Simulation summary

According to r2SCAN, ZrAl₃ (P4/mmm) has a total magnetic moment per atom of 0.00 μB/atom.

At the r2SCAN+rVV10 level, an Au(110) [Fm3̄m]/Sb₂Se₃(100) [Pnma] stack (remark: this method failed a lab check: work of separation) shows a work of separation (WoS) of 0.837 J m-2.

At the r2SCAN+rVV10 with HSE06 band edges level, C2/m Al2O3(100) on P3121 BaZnO2(01-12) shows a valence band offset of Al₂O₃ with respect to BaZnO₂ of -1.41 eV and a conduction band offset of Al₂O₃ with respect to BaZnO₂ of 1.25 eV.

At the r2SCAN+rVV10 level, a LaCu₂(101̄0) [P6/mmm]/ZnSb₂O₆(101) [P4₂/mnm] stack (remark: this method failed a lab check: work of separation) shows a work of separation (WoS) of 3.69 J m-2.

At the r2SCAN+rVV10 with HSE06 band edges level, single-layer MoSSe (Se side down) in contact with VN(100) (remark: this method failed a lab check: a barrier's change between two contacts, against spectra) shows a Schottky barrier to the conduction band of 0.436 eV and a Schottky barrier to the valence band of 1.51 eV.

According to r2SCAN, Ti₈Ga₄N (P4/mmm) has a mass density of 5.74 g cm⁻³, a decomposition energy (negative if stable) of 72 meV per atom, an E_coh per atom of 4.82 eV atom⁻¹ and a DOS(E_F) of 0.55 per eV per atom.

At the r2SCAN+rVV10 level, Os(0001) on HfO2(101) (tetragonal zirconia structure) shows an interlayer distance at the interface of 2.07 Å.

According to r2SCAN+rVV10 with HSE06 band edges, a Lu₂O₃(100) [Ia3̄]/4H SiC(112̄0) heterostructure has a valence band offset of Lu₂O₃ with respect to SiC of -1.75 eV and a conduction band offset of Lu₂O₃ with respect to SiC of 0.823 eV.